Computed values

[r2SCAN+rVV10] AcCl3 (space group P63/m), (12-30) surface, ending in Cl over Cl, Ac and 2 Cl, from the bulk band edges: electron affinity = 2.61 eV
[DD-RSH-CAM] Zn3BeSe4 (space group P-43m, cubic), selenium vacancy defect (Vac(Se)): transition level above valence band (+2/0) = 1.64 eV, transition level below conduction band (+2/0) = 1.96 eV, transition level above valence band (0/-2) = 3.11 eV, transition level below conduction band (0/-2) = 0.49 eV
[hybrid DFT (HSE06)] C12H8Hg2I4N6 (space group P-1, triclinic), (11-1) surface, H (out of CH3) termination above CH2 (out of CH3), 2 C, CN, CH, NI (out of HgNI), C, N, N, C, HgN (out of HgNI) and I, from the bulk band edges: electron affinity = 4.32 eV
[r2SCAN with HSE06 band edges] ordered BeGe0.5Si0.5As2 (space group I-4, tetragonal), germanium vacancy defect (Vac(Ge)): emission width at 300 K (electron capture at charge +1) = 0.34 eV